DFT results

compound	system	functional	remark	result
bare (0001) face of ruthenium	reaction Ru(EtCp)2 → C14H17Ru* + H* (by C-H scission; Ru(EtCp)2 = bis(ethylcyclopentadienyl)ruthenium) at a full inhibitor layer of butyl(dimethylamino)dimethylsilane (bound by SiMe2(nBu)(NMe2) → SiC8H20N* + ½ H2; 1.9 per nm²), lateral cell area: 1.57 nm²	r²SCAN+rVV10	an unconfirmed saddle; the inhibitors move aside, over an unknown barrier	reacting C–H bond distance at the saddle point 1.52 Å; reacting H–Ru bond distance at the saddle point 1.73 Å; reacting C–Ru bond distance at the saddle point 2.19 Å
bare (110) face of tungsten	reaction Hf(MeCp)2Me2 → C14H19Hf* + H* (by C-H scission; Hf(MeCp)2Me2 = dimethylbis(methylcyclopentadienyl)hafnium) at a full inhibitor layer of (dimethylamino)trimethylsilane (bound by SiMe3(NMe2) → SiC5H14N* + ½ H2; 2.0 per nm²), less one molecule per cell,, lateral cell area: 1.48 nm²	r²SCAN+rVV10	other bonds change too	reacting C–H bond distance at the saddle point 1.42 Å; reacting H–W bond distance at the saddle point 1.83 Å; reacting C–W bond distance at the saddle point 2.32 Å